{"compound": "InGeGaTe3", "space_group": "P3m1", "method": "MACE-MPA-0 (machine-learned potential)", "minimum optical phonon frequency ω_min at the Γ point (imaginary modes negative) [cm⁻¹]": 36.69}
{"compound": "EuCuGa₃", "space_group": "No. 107", "system": "(100) surface plane, film thickness 6.3 Å", "method": "DFT-r2SCAN", "remark": "not the ground state", "specific surface energy [J m-2]": 1.09}
{"compound": "TaW₃Nb", "space_group": "No. 42", "method": "DFT-PBEsol", "cell volume per atom [Å³ per atom]": 16.3}
{"compound": "InAlBP₃", "space_group": "No. 156", "system": "(11-20) surface plane, film thickness 7.4 Å", "method": "DFT-PBEsol", "theoretical bandgap [eV]": 0.80}